DFT results

According to r²SCAN, the symmetric Σ17(334)[1-10] tilt boundary in face-centered cubic iridium (remark: this method missed its lab check) has a grain-boundary energy γGB of 1.441 J m⁻² and an interfacial excess volume per unit area of 0.24 Å.